DFT results

[r2SCAN+U] Cu₂Rb₃O₅ (Cmcm), (010) facet: ionization potential = 4.18 eV
[HSE06] Cs₅Se₂I (I4/mcm): calculated least direct gap = 2.33 eV